Calculated properties

With HSE06, we obtain for CaF2 (calcium fluoride) (space group No. 225) a computed band gap of 9.4 eV. In the lab, it shows a band gap of 12.6 eV. Calculations on calcium lanthanum lithium sulfide (CaLaLiS3) (space group No. 12) (with the lattice vectors of CaYLiS3) with r2SCAN yield a computed band gap of 1.6 eV.